## single interstitial Mo atom in a-Sc2O3, charge state q = +5, lowest-energy site per supercell, averaged over supercells
r2SCAN results
remark: this method missed its lab check; a learned potential made the glass
minimum interatomic distance to Mo: 1.89 angstrom